Computed values

gas-phase dissociation InMe2Cl → InMeCl + CH3; CCSD(T)//ωB97X-D3(BJ) (remark: not checked against measurements); BDE at 0 K 2.67 eV
gas-phase dissociative ionization e⁻ + AuMe(NH3) → AuMe + NH3⁺ + 2 e⁻; PBE0-D3(BJ)//ωB97X-D3(BJ) (remark: not checked against measurements); thermochemical onset at 0 K 11.28 eV
low-density amorphous structure of InGaZnO4 at 5.53 grams per cubic centimetre, Zn atom (bonded to 4 O; 3.61 Å from the defect) at interstitial H (charge +1; as a hydroxyl; nearest metals In at 2.6 Å, In at 2.6 Å, In at 2.7 Å, Ga at 2.8 Å and Ga at 2.8 Å); DFT (r2SCAN) (remark: not checked against measurements; a learned potential made the glass; includes a lasting rearrangement of the glass; without the cell's charged background, about 0.2 eV higher per unit of positive charge; with the core hole its sign may differ); initial-state chemical shift of the Zn 1s binding energy from its mean in the defect-free film 0.20 eV; Zn 1s binding energy shift in the initial-state approximation, relative to the same atom without the defect -0.06 eV
cluster of 5 Co atoms on Ta(110), energetically preferred flat adsorption geometry; r²SCAN+rVV10 (remark: its magnetic state differs between methods); shortest intracluster Co–Co distance 2.52 Å; min. distance to a surface tantalum atom 2.39 Å; Q_Bader of the cluster -2.22 e; sum of the Hirshfeld spin moments of the cluster atoms 8.6 μB; E_adh, frozen free-cluster reference (positive = bound) 15.99 eV
single W adatom on suspended graphene containing a divacancy with its 4 edge atoms alternately replaced by N and O, at its final position after adsorption; r²SCAN+rVV10; net Bader charge of W 1.79 e; Hirshfeld magnetic moment of W 1.77 μB; net magnetic moment (spin) 2 μB; d_min(W–O) 1.97 Å; d_min(W–N) 2.02 Å; d_min(W–C) 2.18 Å
amorphous In-Ga-Zn oxide (In:Ga:Zn = 1:3:2), O atom (bonded to 1 In and 2 Ga; 3.68 Å from the defect) at an O vacancy (charge +2; the missing O was bonded to 1 In, 1 Ga and 1 Zn; nearest metals In at 2.4 Å, Zn at 2.4 Å, Ga at 3.2 Å, Ga at 3.3 Å and In at 3.4 Å); LAK on r²SCAN geometries (remark: such values missed their lab check; a learned potential made the glass; includes a lasting rearrangement of the glass); C_Q (e²qQ/h) of ¹⁷O 5.35 MHz
gaseous HfCpBr, name: bromo(cyclopentadienyl)hafnium; ωB97M-V//ωB97X-D3(BJ) (remark: a ground state's spin is unsure; spin-contaminated); Hf 5d component of the MO emptied upon vertical ionization 52 %; Hf 6s component of the MO emptied upon vertical ionization 42 %; fraction of the vertically ionized orbital outside the occupied free-atom shells 4 %; √⟨r²⟩ of the orbital emptied upon vertical ionization 1.8 Å
gas-phase dissociative attachment (e + TiF(OH) → OH⁻ + TiF); PBE0-D3(BJ)//ωB97X-D3(BJ) (remark: not checked against measurements); thermochemical onset at 0 K 3.50 eV